First-principles data

MN12-SX gives ordered MgS0.5Se0.5 in R-3m ((0001) biaxial strain, ε = -3%) a calculated energy band gap of 3.24 eV.
r²SCAN gives V2MoTi in Immm a calculated energy band gap of 0.00 eV.